Compound & Space group & System & Method & Remark & Result & experiment \\
\hline
Ba2Ag2CSe & P-6m2 & - & PET-MAD-S 1.6 (machine-learned potential) & - & volume 25.6 Å³ per atom & - \\
tetragonal MnFe$_{2}$Ni$_{2}$ & I4mm & [001] axis strained uniaxially by +1% & SevenNet-l3i5 (machine-learned potential) & - & volume 10.7 Å³ per atom & - \\
β-Ge$_{3}$N$_{4}$ & P6$_{3}$/m & under biaxial strain of +1.5% in the (0001) plane & HSE06@PBE & - & calculated smallest direct gap 3.234 eV & - \\
tetragonal ordered Sc$_{0.25}$Ga$_{0.25}$Al$_{0.5}$N & P4/mmm & - & r2SCAN meta-GGA & doubtful & mean electronic relative permittivity 6.740; long-wavelength refractive index (mean over directions) 2.596 & - \\
ZrGeSi4N8 & Pm & - & PET-OMat-S (machine-learned potential) & - & lowest optical phonon at the zone centre (negative if imaginary) 74.38 cm⁻¹ & - \\
orthorhombic Sr$_{4}$BiSb & Cmmm & - & revTPSS & doubtful: it includes the strain energy of another functional's geometry & formation energy -0.87 eV per atom & - \\
monoclinic Ru$_{2}$IrNi & P2/m & at 5 gigapascals & GGA-PBE & - & density of states within about 0.2 eV of the Fermi level 1.196 states/eV per atom; mean Fermi velocity 3.956 10⁵ m/s & - \\
cubic IrO$_{2}$ & Pa-3 & under biaxial strain of +1% in the (111) plane & GGA-PBEsol & - & lattice constant a 4.883 Å; density 12.79 g/cm³; mean distance to the nearest neighbour 1.992 Å; shortest distance from Ir to its first shell of neighbours 1.987 Å; longest distance from Ir to its first shell of neighbours 2.009 Å; strain normal to the (111) plane -0.745 % & unstrained IrO2 (tetragonal, P42/mnm): density = 11.66 g/cm³ \\